At the harmonic transition-state theory on optB88-vdW//rev-vdW-DF2 level, the reaction Mo(acac)* → Mo* + acac* on Mo(111) (acac: acetylacetonate) (remark: the same calculation in rev-vdW-DF2 missed its lab check on barriers; the barrier may be too low, as DFT didn't follow the whole path; an earlier saddle may be higher; the saddle is mainly another motion than the bond's breaking) shows a base-10 logarithm of the forward reaction rate constant in s⁻¹ at 200 °C of 4.0, a base-10 logarithm of the forward reaction rate constant in s⁻¹ at 300 °C of 5.6, a base-10 logarithm of the forward reaction rate constant in s⁻¹ at 400 °C of 6.8 and a log10 of the reverse rate constant in s⁻¹ at 300 °C, per site at unit coverages of 4.3. According to harmonic transition-state theory on RPBE//rev-vdW-DF2, the reaction RhH* + H* → Rh* + H2* on Si-terminated MnP-type RhSi(011) (axes b < a < c) (remark: the saddle is only one stage's, and another may be higher; DFT didn't follow the whole path) has a log10 of the site-normalized forward rate constant in s⁻¹ at unit coverages, 200 °C of 4.4, a log10 of the site-normalized forward rate constant in s⁻¹ at unit coverages, 300 °C of 6.1, a log10 of the site-normalized forward rate constant in s⁻¹ at unit coverages, 400 °C of 7.2 and a log10 of the reverse rate constant in s⁻¹ at 300 °C, per site at unit coverages of 7.6. At the harmonic transition-state theory on rev-vdW-DF2 level, the dissociation of CH3NH2* into CH3NH* and H* on the Si-terminated TiSi(210) surface (lattice parameters b < c < a) (remark: this method missed its lab check on barriers) shows a base-10 logarithm of the forward reaction rate constant in s⁻¹ at 200 °C of 2.3, a base-10 logarithm of the forward reaction rate constant in s⁻¹ at 300 °C of 4.1, a base-10 logarithm of the forward reaction rate constant in s⁻¹ at 400 °C of 5.4, a log10 of the reverse rate constant in s⁻¹ at 300 °C, per site at unit coverages of 5.7 and a log₁₀ of the surface reaction probability per collision from the gas phase at 300 °C of -1.0. At the harmonic transition-state theory on r²SCAN+rVV10//rev-vdW-DF2 level, the reaction RuCp2* + O* → Ru(Cp)* + cyclo[CH(O)CHCHCHCH]* on Ru(0001) (remark: the same calculation in rev-vdW-DF2 missed its lab check on barriers; the path may rise further; only an estimate, as no saddle converged) shows a log10 of the site-normalized forward rate constant in s⁻¹ at unit coverages, 200 °C of -1.5, a log10 of the site-normalized forward rate constant in s⁻¹ at unit coverages, 300 °C of 0.9, a log10 of the site-normalized forward rate constant in s⁻¹ at unit coverages, 400 °C of 2.6 and a log10 of the reverse rate constant in s⁻¹ at 300 °C, per site at unit coverages of -5.9. According to harmonic transition-state theory on r²SCAN+rVV10//rev-vdW-DF2, SiHF2* → SiHF* + F* on Ni/Si-terminated NiSi(111) (remark: the same calculation in rev-vdW-DF2 missed its lab check on barriers; the saddle has no imaginary mode on a rigid slab) has a base-10 logarithm of the forward reaction rate constant in s⁻¹ at 200 °C of 7.0, a base-10 logarithm of the forward reaction rate constant in s⁻¹ at 300 °C of 7.9, a base-10 logarithm of the forward reaction rate constant in s⁻¹ at 400 °C of 8.5 and a log10 of the reverse rate constant in s⁻¹ at 300 °C, per site at unit coverages of 4.0. According to harmonic transition-state theory on r²SCAN+rVV10//rev-vdW-DF2, the dissociation of adsorbed CHNH into adsorbed CH and NH on the Si-terminated TaSi2(10-12) surface (remark: the same calculation in rev-vdW-DF2 missed its lab check on barriers) has a base-10 logarithm of the forward reaction rate constant in s⁻¹ at 200 °C of 7.6, a base-10 logarithm of the forward reaction rate constant in s⁻¹ at 300 °C of 8.6 and a base-10 logarithm of the forward reaction rate constant in s⁻¹ at 400 °C of 9.3. According to harmonic transition-state theory on rev-vdW-DF2, Nb(CH3)3Cl2* → Nb(CH2)(CH3)2Cl2* + H* on the Si-terminated NbSi2(10-12) surface (remark: this method missed its lab check on barriers; the barrier may be too low, as DFT didn't follow the whole path) has a base-10 logarithm of the forward reaction rate constant in s⁻¹ at 200 °C of 9.0, a base-10 logarithm of the forward reaction rate constant in s⁻¹ at 300 °C of 9.7, a base-10 logarithm of the forward reaction rate constant in s⁻¹ at 400 °C of 10.2 and a log₁₀ of the surface reaction probability per collision from the gas phase at 300 °C of 0.0. According to harmonic transition-state theory on RPBE//rev-vdW-DF2, the reaction cyclo[CH2CH2CH2CHCH]* → cyclo[CH2CH2CHCHCH]* + H* on Al-terminated γ-TiAl(110) (remark: the reactant is unbound in this method, so this means little) has a base-10 logarithm of the forward reaction rate constant in s⁻¹ at 200 °C of -1.2, a base-10 logarithm of the forward reaction rate constant in s⁻¹ at 300 °C of 1.1 and a base-10 logarithm of the forward reaction rate constant in s⁻¹ at 400 °C of 2.8. According to harmonic transition-state theory on rev-vdW-DF2, the reaction Al(N(CH3)2)(acac)* → Al(acac)* + N(CH3)2* on Al/Ni-terminated NiAl(110) (acac: acetylacetonate) (remark: this method missed its lab check on barriers) has a base-10 logarithm of the forward reaction rate constant in s⁻¹ at 200 °C of 1.2, a base-10 logarithm of the forward reaction rate constant in s⁻¹ at 300 °C of 3.3, a base-10 logarithm of the forward reaction rate constant in s⁻¹ at 400 °C of 4.9 and a log10 of the reverse rate constant in s⁻¹ at 300 °C, per site at unit coverages of 11.3. At the harmonic transition-state theory on optB88-vdW//rev-vdW-DF2 level, the reaction SiH2Cl2* → SiH2Cl* + Cl* on Si-terminated PtSi(011) (axes b < a < c) (remark: the same calculation in rev-vdW-DF2 missed its lab check on barriers) shows a base-10 logarithm of the forward reaction rate constant in s⁻¹ at 200 °C of 6.9, a base-10 logarithm of the forward reaction rate constant in s⁻¹ at 300 °C of 7.8, a base-10 logarithm of the forward reaction rate constant in s⁻¹ at 400 °C of 8.5, a log10 of the reverse rate constant in s⁻¹ at 300 °C, per site at unit coverages of -2.9 and a log₁₀ of the surface reaction probability per collision from the gas phase at 300 °C of -4.1. At the harmonic transition-state theory on RPBE//rev-vdW-DF2 level, the SiH2CH3* → CH3* + SiH2* step on ruthenium/silicon-terminated CsCl-type RuSi(110) shows a base-10 logarithm of the forward reaction rate constant in s⁻¹ at 200 °C of -1.3, a base-10 logarithm of the forward reaction rate constant in s⁻¹ at 300 °C of 1.1, a base-10 logarithm of the forward reaction rate constant in s⁻¹ at 400 °C of 2.8 and a log10 of the reverse rate constant in s⁻¹ at 300 °C, per site at unit coverages of 9.6. At the harmonic transition-state theory on optB88-vdW//rev-vdW-DF2 level, CH3CC* dissociation to CH2CC* + H* at the (111) surface of nickel (remark: the same calculation in rev-vdW-DF2 missed its lab check on barriers) shows a base-10 logarithm of the forward reaction rate constant in s⁻¹ at 200 °C of 4.8, a base-10 logarithm of the forward reaction rate constant in s⁻¹ at 300 °C of 6.2, a base-10 logarithm of the forward reaction rate constant in s⁻¹ at 400 °C of 7.2 and a log10 of the reverse rate constant in s⁻¹ at 300 °C, per site at unit coverages of 7.7. According to harmonic transition-state theory on RPBE//rev-vdW-DF2, CH2C(O)O* dissociation to CH2CO* + O* at the (111) surface of copper has a base-10 logarithm of the forward reaction rate constant in s⁻¹ at 200 °C of 6.1, a base-10 logarithm of the forward reaction rate constant in s⁻¹ at 300 °C of 7.4, a base-10 logarithm of the forward reaction rate constant in s⁻¹ at 400 °C of 8.4 and a log10 of the reverse rate constant in s⁻¹ at 300 °C, per site at unit coverages of 11.8. According to harmonic transition-state theory on optB88-vdW//rev-vdW-DF2, the splitting of SiH3N(CH3)2* into N(CH3)2* and SiH3* on the tetragonal WSi2(112) surface with silicon as the outermost layer (remark: the same calculation in rev-vdW-DF2 missed its lab check on barriers) has a base-10 logarithm of the forward reaction rate constant in s⁻¹ at 200 °C of 5.9, a base-10 logarithm of the forward reaction rate constant in s⁻¹ at 300 °C of 7.1, a base-10 logarithm of the forward reaction rate constant in s⁻¹ at 400 °C of 7.9, a log10 of the reverse rate constant in s⁻¹ at 300 °C, per site at unit coverages of -0.7 and a log₁₀ of the surface reaction probability per collision from the gas phase at 300 °C of -0.3. According to harmonic transition-state theory on rev-vdW-DF2, the reaction SiH* → H* + Si* on W(110) (remark: this method missed its lab check on barriers; the saddle is mainly another motion than the bond's breaking) has a base-10 logarithm of the forward reaction rate constant in s⁻¹ at 200 °C of 10.2, a base-10 logarithm of the forward reaction rate constant in s⁻¹ at 300 °C of 10.7, a base-10 logarithm of the forward reaction rate constant in s⁻¹ at 400 °C of 11.1 and a log10 of the reverse rate constant in s⁻¹ at 300 °C, per site at unit coverages of 7.7. According to harmonic transition-state theory on RPBE//rev-vdW-DF2, OBO* dissociation to BO* + O* at the (211) surface of rhodium (remark: the barrier may be too low, as DFT didn't follow the whole path) has a base-10 logarithm of the forward reaction rate constant in s⁻¹ at 200 °C of -3.6, a base-10 logarithm of the forward reaction rate constant in s⁻¹ at 300 °C of -0.8, a base-10 logarithm of the forward reaction rate constant in s⁻¹ at 400 °C of 1.3 and a log10 of the reverse rate constant in s⁻¹ at 300 °C, per site at unit coverages of 0.7. At the harmonic transition-state theory on RPBE//rev-vdW-DF2 level, the reaction Mo(CH3NCH2)(N(CH3)2)* → Mo(N(CH3)2)* + CH3NCH2* on Si-terminated hexagonal MoSi2(10-11) (remark: only an estimate, as no saddle converged) shows a base-10 logarithm of the forward reaction rate constant in s⁻¹ at 200 °C of 11.7, a base-10 logarithm of the forward reaction rate constant in s⁻¹ at 300 °C of 11.8, a base-10 logarithm of the forward reaction rate constant in s⁻¹ at 400 °C of 11.9 and a log10 of the reverse rate constant in s⁻¹ at 300 °C, per site at unit coverages of 9.3. According to harmonic transition-state theory on rev-vdW-DF2, C2* → 2 C* on the Ir(211) surface (remark: this method missed its lab check on barriers) has a base-10 logarithm of the forward reaction rate constant in s⁻¹ at 200 °C of -2.5, a base-10 logarithm of the forward reaction rate constant in s⁻¹ at 300 °C of 0.2, a base-10 logarithm of the forward reaction rate constant in s⁻¹ at 400 °C of 2.1 and a log10 of the reverse rate constant in s⁻¹ at 300 °C, per site at unit coverages of 1.1. At the harmonic transition-state theory on r²SCAN+rVV10//rev-vdW-DF2 level, the reaction Al(Cp)* → Al* + (Cp)* on Al-terminated θ-CuAl2(001) (remark: the same calculation in rev-vdW-DF2 missed its lab check on barriers; no saddle was found on the path) shows a base-10 logarithm of the forward reaction rate constant in s⁻¹ at 200 °C of 5.5, a base-10 logarithm of the forward reaction rate constant in s⁻¹ at 300 °C of 6.6, a base-10 logarithm of the forward reaction rate constant in s⁻¹ at 400 °C of 7.5, a log10 of the reverse rate constant in s⁻¹ at 300 °C, per site at unit coverages of 4.3 and a log₁₀ of the surface reaction probability per collision from the gas phase at 300 °C of 0.0. At the harmonic transition-state theory on r²SCAN+rVV10//rev-vdW-DF2 level, breakdown of Al(CH2CHCH2)(C2H5) already adsorbed on Al/Ir-terminated IrAl(110) into Al(C2H5)* and CH2CHCH2* (remark: the same calculation in rev-vdW-DF2 missed its lab check on barriers) shows a base-10 logarithm of the forward reaction rate constant in s⁻¹ at 200 °C of 10.4, a base-10 logarithm of the forward reaction rate constant in s⁻¹ at 300 °C of 10.8, a base-10 logarithm of the forward reaction rate constant in s⁻¹ at 400 °C of 11.2 and a log10 of the reverse rate constant in s⁻¹ at 300 °C, per site at unit coverages of 5.9. At the harmonic transition-state theory on rev-vdW-DF2 level, the dissociation of CCHCHCC* into CHCHCC* and C* on Mo/N-terminated β-Mo2N(001) (remark: this method missed its lab check on barriers) shows a base-10 logarithm of the forward reaction rate constant in s⁻¹ at 200 °C of 4.2, a base-10 logarithm of the forward reaction rate constant in s⁻¹ at 300 °C of 5.6, a base-10 logarithm of the forward reaction rate constant in s⁻¹ at 400 °C of 6.6 and a log10 of the reverse rate constant in s⁻¹ at 300 °C, per site at unit coverages of 1.3. At the harmonic transition-state theory on rev-vdW-DF2 level, the surface reaction CH4* → CH3* + H* on the Ni-terminated δ-Ni2Si(100) surface (axes b < a < c) (remark: this method missed its lab check on barriers) shows a base-10 logarithm of the forward reaction rate constant in s⁻¹ at 200 °C of 4.4, a base-10 logarithm of the forward reaction rate constant in s⁻¹ at 300 °C of 5.8, a base-10 logarithm of the forward reaction rate constant in s⁻¹ at 400 °C of 6.7, a log10 of the reverse rate constant in s⁻¹ at 300 °C, per site at unit coverages of 9.1 and a log₁₀ of the surface reaction probability per collision from the gas phase at 300 °C of -5.8. At the harmonic transition-state theory on optB88-vdW//rev-vdW-DF2 level, HCN* → CN* + H* on Al/Rh-terminated RhAl(110) (remark: the same calculation in rev-vdW-DF2 missed its lab check on barriers) shows a base-10 logarithm of the forward reaction rate constant in s⁻¹ at 200 °C of 6.5, a base-10 logarithm of the forward reaction rate constant in s⁻¹ at 300 °C of 7.9, a base-10 logarithm of the forward reaction rate constant in s⁻¹ at 400 °C of 8.9, a log10 of the reverse rate constant in s⁻¹ at 300 °C, per site at unit coverages of 4.6 and a log₁₀ of the surface reaction probability per collision from the gas phase at 300 °C of 0.0. At the harmonic transition-state theory on optB88-vdW//rev-vdW-DF2 level, SiHF3* → SiHF2* + F* on the Si-terminated NiSi2(111) surface (remark: the same calculation in rev-vdW-DF2 missed its lab check on barriers) shows a base-10 logarithm of the forward reaction rate constant in s⁻¹ at 200 °C of 0.2, a base-10 logarithm of the forward reaction rate constant in s⁻¹ at 300 °C of 2.2, a base-10 logarithm of the forward reaction rate constant in s⁻¹ at 400 °C of 3.6, a log10 of the reverse rate constant in s⁻¹ at 300 °C, per site at unit coverages of -1.3 and a log₁₀ of the surface reaction probability per collision from the gas phase at 300 °C of -10.9. At the harmonic transition-state theory on r²SCAN+rVV10//rev-vdW-DF2 level, the reaction Al(CH3CH(CH2)CH3)2(Me-amd)* → Al(CH3CH(CH2)CH3)(Me-amd)* + CH3CH(CH2)CH3* on Al/Co-terminated CoAl(110) (Me-amd: N,N'-dimethylacetamidinate) (remark: the same calculation in rev-vdW-DF2 missed its lab check on barriers; the program warned about an electronic state; the saddle has no imaginary mode on a rigid slab; the slab's lower magnetic state isn't used) shows a base-10 logarithm of the forward reaction rate constant in s⁻¹ at 200 °C of 8.7, a base-10 logarithm of the forward reaction rate constant in s⁻¹ at 300 °C of 9.3 and a base-10 logarithm of the forward reaction rate constant in s⁻¹ at 400 °C of 9.8. At the harmonic transition-state theory on r²SCAN+rVV10//rev-vdW-DF2 level, breakdown of Ti(NH2)Br2 already adsorbed on N/Ti-terminated TiN(100) into TiBr2* and NH2* (remark: the same calculation in rev-vdW-DF2 missed its lab check on barriers) shows a base-10 logarithm of the forward reaction rate constant in s⁻¹ at 200 °C of -0.6, a base-10 logarithm of the forward reaction rate constant in s⁻¹ at 300 °C of 1.7, a base-10 logarithm of the forward reaction rate constant in s⁻¹ at 400 °C of 3.3 and a log10 of the reverse rate constant in s⁻¹ at 300 °C, per site at unit coverages of 10.7. According to harmonic transition-state theory on r²SCAN+rVV10//rev-vdW-DF2, the reaction SiF* → F* + Si* on Si-terminated CoSi2(111) (remark: the same calculation in rev-vdW-DF2 missed its lab check on barriers; the saddle has no imaginary mode on a rigid slab) has a base-10 logarithm of the forward reaction rate constant in s⁻¹ at 200 °C of -0.6, a base-10 logarithm of the forward reaction rate constant in s⁻¹ at 300 °C of 1.8, a base-10 logarithm of the forward reaction rate constant in s⁻¹ at 400 °C of 3.5 and a log10 of the reverse rate constant in s⁻¹ at 300 °C, per site at unit coverages of 6.1. According to harmonic transition-state theory on r²SCAN+rVV10//rev-vdW-DF2, CH2CHC* → CHCHC* + H* on the Al-terminated RuAl(100) surface (remark: the same calculation in rev-vdW-DF2 missed its lab check on barriers) has a base-10 logarithm of the forward reaction rate constant in s⁻¹ at 200 °C of 1.0, a base-10 logarithm of the forward reaction rate constant in s⁻¹ at 300 °C of 3.1, a base-10 logarithm of the forward reaction rate constant in s⁻¹ at 400 °C of 4.6 and a log10 of the reverse rate constant in s⁻¹ at 300 °C, per site at unit coverages of 8.1. According to harmonic transition-state theory on RPBE//rev-vdW-DF2, the reaction Al(MeCp)I2* → Al(MeCp)I* + I* on Al/Sc-terminated Al3Sc(111) has a base-10 logarithm of the forward reaction rate constant in s⁻¹ at 200 °C of 10.9, a base-10 logarithm of the forward reaction rate constant in s⁻¹ at 300 °C of 11.2, a base-10 logarithm of the forward reaction rate constant in s⁻¹ at 400 °C of 11.3 and a log₁₀ of the surface reaction probability per collision from the gas phase at 300 °C of -0.2. At the harmonic transition-state theory on rev-vdW-DF2 level, the Co(0001) surface step *Co(acac)2 + *H → *Co(acac) + *Hacac (Hacac: acetylacetone (enol), acac: acetylacetonate) (remark: this method missed its lab check on barriers; only an estimate, as no saddle converged) shows a log10 of the site-normalized forward rate constant in s⁻¹ at unit coverages, 200 °C of -3.3, a log10 of the site-normalized forward rate constant in s⁻¹ at unit coverages, 300 °C of -0.1, a log10 of the site-normalized forward rate constant in s⁻¹ at unit coverages, 400 °C of 2.2 and a log10 of the reverse rate constant in s⁻¹ at 300 °C, per site at unit coverages of 6.8. At the harmonic transition-state theory on RPBE//rev-vdW-DF2 level, the SiClF3(a) → SiClF2(a) + F(a) step on the C49-TiSi2(021) slab terminated by Si (bulk cell with a < c < b) (remark: DFT didn't follow the whole path; the reactant is unbound in this method, so this means little) shows a base-10 logarithm of the forward reaction rate constant in s⁻¹ at 200 °C of 2.8, a base-10 logarithm of the forward reaction rate constant in s⁻¹ at 300 °C of 4.3 and a base-10 logarithm of the forward reaction rate constant in s⁻¹ at 400 °C of 5.4. According to harmonic transition-state theory on RPBE//rev-vdW-DF2, the dissociation of adsorbed Al(CH3CH(CH2)CH3)2Cl into adsorbed Al(CH3CH(CH2)CH3)Cl and CH3CH(CH2)CH3 on Al-terminated Al3Ti(110) (remark: the saddle has no imaginary mode on a rigid slab) has a base-10 logarithm of the forward reaction rate constant in s⁻¹ at 200 °C of 11.1, a base-10 logarithm of the forward reaction rate constant in s⁻¹ at 300 °C of 11.3, a base-10 logarithm of the forward reaction rate constant in s⁻¹ at 400 °C of 11.5, a log10 of the reverse rate constant in s⁻¹ at 300 °C, per site at unit coverages of 6.1 and a log₁₀ of the surface reaction probability per collision from the gas phase at 300 °C of -8.0.